DFT results

formula; system; method; remark; quadrupole coupling C_Q of ¹⁷O [MHz]; field-gradient asymmetry η
low-density a-InGaZnO4 model with ρ = 5.53 g·cm⁻³; "O atom (bonded to 2 Ga and 1 Zn; to 3 Ga and 1 Zn without the defect; 2.10 Å from the defect) at an O vacancy (charge 0; the missing O was bonded to 1 In, 1 Ga and 2 Zn; nearest metals In at 1.9 Å, Zn at 2.0 Å, Zn at 2.2 Å, Ga at 2.3 Å and Zn at 3.6 Å)"; DFT-r2SCAN; "such values missed their lab check; a learned potential made the glass"; 3.89; 0.44